HSE06-D3(BJ)//r2SCAN+rVV10 predicts that the reaction O-H* + Hf(NMe2)4 → O-Hf(NMe2)3* + HNMe2 (Hf(NMe2)4 = tetrakis(dimethylamido)hafnium) at a full inhibitor layer of acetic acid (bound by AcOH + OH* → C2H3O2* + H2O; 0.7 per nm²) on methylated amorphous SiO2 (a model of SiOCH), with 2.8 Si-CH3 and 1.4 OH per nm² (1.45 nm² cell) (remark: not checked against measurements; one patch of a glass that a learned potential made; the slab may have a lower form; the top may be a constrained point on the way into the layer) has a ΔETS (vs. separated reactants) of -0.41 eV. rev-vdW-DF2//r2SCAN+rVV10 predicts that the reaction [C6H17N2Si]* + Hf(OtBu)4 → OtBu* + [C6H17N2Si]Hf(OtBu)3* (Hf(OtBu)4 = tetrakis(tert-butoxo)hafnium) at a full inhibitor layer of bis(dimethylamino)dimethylsilane (bound by SiMe2(NMe2)2 → SiC6H17N2* + ½ H2; 1.9 per nm²), less one molecule per cell, on clean Ru(0001) surface (supercell area of 1.57 nm²) (remark: not checked against measurements; from a constrained structure, not a true saddle) has a ΔETS (vs. separated reactants) of 1.93 eV and an energy barrier with respect to the adsorbed state of 3.13 eV. r2SCAN+rVV10 gives the reaction HfCl4 → HfCl3* + Cl* at a full inhibitor layer of butylamine (bound by BuNH2 → C4H10N* + ½ H2; 6.1 per nm²), less one molecule per cell, on bare W(110) (1.48 nm² cell) (remark: not checked against measurements; from a constrained structure, not a true saddle; the inhibitors move aside, over an unknown barrier; the top may be a constrained point on the way into the layer) a ΔETS (vs. separated reactants) of 1.58 eV and a ΔE‡ shift of the TS level by the inhibitor (inhibited − uninhibited, best site on each) of 4.60 eV. ωB97M-V//r2SCAN+rVV10 gives the reaction O-H* + MoO2Cl2 → O-MoO2Cl* + HCl at a full inhibitor layer of butylamine (bound by BuNH2 + OH* → C4H10N* + H2O; 3.6 per nm²), less one molecule per cell, on non-crystalline Al2O3 with 7.2 surface OH groups per square nanometer (supercell area of 1.11 nm²) (remark: not checked against measurements; an unconfirmed saddle; one patch of a glass that a learned potential made; the slab has a lower form) a ΔETS (vs. separated reactants) of -0.46 eV and an energy barrier with respect to the adsorbed state of 0.85 eV. optB88-vdW//r2SCAN+rVV10 gives the reaction [C4H12NSi]* + Mo(NMe2)4 → NMe2* + [C4H12NSi]Mo(NMe2)3* (Mo(NMe2)4 = tetrakis(dimethylamido)molybdenum) at a full inhibitor layer of bis(dimethylamino)dimethylsilane (bound by SiMe2(NMe2)2 → SiC4H12N* + C2H6N*; 1.1 per nm²), less one molecule per cell, on clean (100) surface of TiN (supercell area of 1.78 nm²) (remark: not checked against measurements; from a constrained structure, not a true saddle) a ΔETS (vs. separated reactants) of 3.00 eV and an energy barrier with respect to the adsorbed state of 5.91 eV. rev-vdW-DF2//r2SCAN+rVV10 gives the reaction O-H* + MoCl5 → O-MoCl4* + HCl at a full inhibitor layer of bis(dimethylamino)dimethylsilane (bound by SiMe2(NMe2)2 + H* → SiC4H12N* + C2H7N; 1.7 per nm²) on non-crystalline HfO2 with 6.7 surface OH groups per square nanometer (supercell area of 1.19 nm²) (remark: not checked against measurements; from a constrained structure, not a true saddle; one patch of a glass that a learned potential made) a ΔETS (vs. separated reactants) of -0.25 eV, an energy barrier with respect to the adsorbed state of 0.34 eV and a ΔE‡ shift of the TS level by the inhibitor (inhibited − uninhibited, best site on each) of 1.39 eV. HSE06-D3(BJ)//r2SCAN+rVV10 predicts that the reaction [C2H2N3]* + HfCl4 → Cl* + [C2H2N3]HfCl3 at a full inhibitor layer of 1,2,4-triazole (bound by triazole + NH2* → C2H2N3* + NH3; 3.4 per nm²), less one molecule per cell, on a-Si3N4 with 4.3 NH2/nm² and 4.3 NH/nm² (supercell area of 1.16 nm²) (remark: not checked against measurements; from a constrained structure, not a true saddle; its edge-sharing tetrahedra may be unusually reactive; one patch of a glass that a learned potential made; the slab has a lower form) has a ΔETS (vs. separated reactants) of 0.05 eV and an energy barrier with respect to the adsorbed state of 2.12 eV. optB88-vdW//r2SCAN+rVV10 gives the reaction Ru(EtCp)2 → C14H17Ru* + H* (by C-H scission; Ru(EtCp)2 = bis(ethylcyclopentadienyl)ruthenium) at a full inhibitor layer of acetic acid (bound by AcOH → C2H3O2* + ½ H2; 6.7 per nm²), less one molecule per cell, on clean Cu(111) surface (supercell area of 1.48 nm²) (remark: not checked against measurements; an unconfirmed saddle; the inhibitors move aside, over an unknown barrier) a ΔETS (vs. separated reactants) of 1.08 eV, an energy barrier with respect to the adsorbed state of 1.96 eV and a ΔE‡ shift of the TS level by the inhibitor (inhibited − uninhibited, best site on each) of 0.90 eV. PBE0-D3(BJ) on r2SCAN+rVV10 geometries gives the reaction Si-CH3 + NH3 → Si-NH2 + CH4 of one molecule with one Si-CH3 bond in hydrogenated amorphous silicon carbonitride (SiCN:H) with 39% H (modelled as Si36N22C28H54) (at one 1.87 Å bond picked as typical, with the attacked Si bonded to 2 N and 2 C, and the leaving C to 3 H and 1 Si at angles of 107°, 111° and 115° to the bond) (remark: barely checked against measurements; the glass is a bond-switching model; probably about 0.2 eV too low, to judge by coupled cluster on molecules) a TS energy (relative to the isolated molecule and bare glass) of 2.24 eV. r2SCAN+rVV10 predicts that the reaction MoOF4 → MoOF3* + F* at a full inhibitor layer of aniline (bound by aniline → C6H6N* + ½ H2; 2.6 per nm²) on clean Mo(110) surface (supercell area of 1.54 nm²) (remark: not checked against measurements; the inhibitors move aside, over an unknown barrier; the top may be a constrained point on the way into the layer) has a ΔETS (vs. separated reactants) of -0.62 eV. r2SCAN+rVV10 gives the reaction O-H* + MoCl5 → O-MoCl4* + HCl at a full inhibitor layer of (dimethylamino)trimethylsilane (bound by SiMe3(NMe2) + H* → SiC3H9* + C2H7N; 2.8 per nm²), less one molecule per cell, on OH-covered Cu2O(100) (5.6 bridging OH per nm²), a model for native Cu oxide (supercell area of 1.43 nm²) (remark: not checked against measurements) a ΔETS (vs. separated reactants) of -1.33 eV, an energy barrier with respect to the adsorbed state of 1.11 eV, a ΔE‡ shift of the TS level by the inhibitor (inhibited − uninhibited, best site on each) of 0.91 eV, a reaction energy with the products still adsorbed, referenced to the separated reactants of -1.68 eV and a reaction energy from the separated reactants to the separated products of -1.36 eV.